SrTiNb2N5 in #11
functional: r2SCAN
mass per unit volume: 5.28 g/cc
energy above the convex hull of competing phases: 21 meV per atom
cohesive energy of the solid: 6.15 eV atom⁻¹
density of states at the Fermi level: 0.15 per eV per atom

CuWO3 in #2
functional: r2SCAN
calculated energy gap: 0.00 eV

(10-14)-oriented NiSi(BO3)2 surface in #148
functional: r2SCAN
ionisation energy: 7.22 eV

(21-31)-oriented ScNi5 surface in #191
functional: r2SCAN
WF: 4.36 eV